First-principles data

rev-vdW-DF2 predicts that CH₂CH₂I/Rh(111) precovered with hfac at a density of 1.3 nm⁻² (1.57 nm² cell, hfac: hexafluoroacetylacetonate) (remark: an adsorbed state may be short-lived) has a net Bader charge on the adsorbate of 0.25 e, a work function change on adsorption of -0.50 eV and a highest harmonic wavenumber of the adsorbate of 3038 cm-1.

rev-vdW-DF2 predicts that atomic I adsorbed on Al/Ni-terminated NiAl(110) precovered with 7.5 I per nm² (0.94 nm² cell) (remark: the layer rearranges into a higher form than its reference, and a lower one may exist) has a net Bader charge on the adsorbate of -0.30 e, a work function change on adsorption of 0.61 eV and a highest harmonic wavenumber of the adsorbate of 135 cm-1.

rev-vdW-DF2 gives CCHCHCHC on N-precovered Ir(111) (3.9 N/nm²) (A = 1.03 nm²) a net Bader charge on the adsorbate of -0.49 e, a work function change on adsorption of -0.81 eV and a highest harmonic wavenumber of the adsorbate of 3095 cm-1.

rev-vdW-DF2 predicts that NH₃/Ru(0001) precovered with hfac at a density of 1.3 nm⁻² (1.59 nm² cell, hfac: hexafluoroacetylacetonate) has a net Bader charge on the adsorbate of 0.20 e, a work function change on adsorption of -0.28 eV and a highest harmonic wavenumber of the adsorbate of 3432 cm-1.

rev-vdW-DF2 predicts that atomic H on CO-precovered (3.4 nm⁻²) Co/Si-terminated CoSi(100) (A = 1.17 nm²) has a net Bader charge on the adsorbate of -0.48 e, a work function change on adsorption of 0.03 eV and a highest harmonic wavenumber of the adsorbate of 1358 cm-1.

rev-vdW-DF2 predicts that SiH₃ on Si-terminated Mo₃Si(110) with 8.9 preadsorbed Si atoms per nm² (A = 1.35 nm²) has a net Bader charge on the adsorbate of 0.19 e, a work function change on adsorption of -0.18 eV and a highest harmonic wavenumber of the adsorbate of 2161 cm-1.

rev-vdW-DF2 gives atomic Si adsorbed on Ru/Si-terminated CsCl-type RuSi(110) precovered with 14.4 Si per nm² (0.97 nm² cell) (remark: the surface itself rearranges; an adsorbed state may be short-lived) a net Bader charge on the adsorbate of 0.31 e, a work function change on adsorption of 0.26 eV and a highest harmonic wavenumber of the adsorbate of 313 cm-1.

rev-vdW-DF2 gives MoCpN(CO) adsorbed on Mo(110) precovered with 10.7 O per nm² (1.12 nm² cell) (remark: the layer rearranges into a higher form than its reference, and a lower one may exist; the layer has a lower arrangement that the search missed) a net Bader charge on the adsorbate of -0.93 e, a work function change on adsorption of -1.37 eV and a highest harmonic wavenumber of the adsorbate of 3154 cm-1.

rev-vdW-DF2 predicts that SiH2I adsorbed on Si-terminated MnP-type RhSi(011) (axes b < a < c) precovered with 8.2 I per nm² (1.58 nm² cell) (remark: the layer rearranges into a higher form than its reference, and a lower one may exist; an adsorbed state may be short-lived) has a net Bader charge on the adsorbate of 0.16 e, a work function change on adsorption of 0.06 eV and a highest harmonic wavenumber of the adsorbate of 2221 cm-1.

rev-vdW-DF2 predicts that F/WSi₂(112) (tetragonal, Si termination, O precoverage 12.9 nm⁻²) (A = 1.24 nm²) (remark: the surface itself rearranges; may include a further rebuilding of the surface) has a net Bader charge on the adsorbate of -0.84 e, a work function change on adsorption of -0.07 eV and a highest harmonic wavenumber of the adsorbate of 705 cm-1.

rev-vdW-DF2 gives the Co(CO)₂/CoAl(110) adsorption system (Al/Co-terminated, 6.6 CO/nm² preadsorbed) (A = 0.91 nm²) (remark: the program warned about an electronic state; the layer rearranges into a higher form than its reference, and a lower one may exist) a net Bader charge on the adsorbate of -0.99 e, a work function change on adsorption of 0.24 eV and a highest harmonic wavenumber of the adsorbate of 2002 cm-1.

rev-vdW-DF2 gives SiH₂I adsorbed on the Si-terminated C54-TiSi₂(111) surface precovered with 8.8 Si atoms/nm² (A = 1.36 nm²) a net Bader charge on the adsorbate of 0.08 e, a work function change on adsorption of -0.13 eV and a highest harmonic wavenumber of the adsorbate of 2162 cm-1.

rev-vdW-DF2 predicts that tmm adsorbed on Al/Ru-terminated RuAl(110) (tmm: trimethylenemethane) has a net Bader charge on the adsorbate of -0.58 e, a work function change on adsorption (one adsorbate per 1.01 nm²) of -0.50 eV and a highest harmonic wavenumber of the adsorbate of 3053 cm-1.

rev-vdW-DF2 gives Ni(cyclo[C(CHCH3)CHCHCHCH]) adsorbed on Ni-terminated δ-Ni2Si(100) (axes b < a < c) precovered with 15.3 Si per nm² (A = 1.05 nm²) a net Bader charge on the adsorbate of -0.94 e, a work function change on adsorption of -0.63 eV and a highest harmonic wavenumber of the adsorbate of 3150 cm-1.

r²SCAN+rVV10 gives NF₃ on Cl-terminated Si(111), all top-layer Si dangling bonds capped by Cl (adsorbed without dissociation, 0.87/nm²) a net Bader charge on the adsorbate of -0.01 e and a vacuum level shift on adsorption of -0.08 eV.

rev-vdW-DF2 predicts that Ni(tmeda)Cl2 adsorbed on Ni/Si-terminated NiSi(111) precovered with 5.2 Cl per nm² (1.54 nm² cell, tmeda: tetramethylethylenediamine) (remark: the layer rearranges into a higher form than its reference, and a lower one may exist; the search may have missed a lower arrangement of the layer) has a net Bader charge on the adsorbate of -0.28 e, a work function change on adsorption of -1.83 eV and a highest harmonic wavenumber of the adsorbate of 3073 cm-1.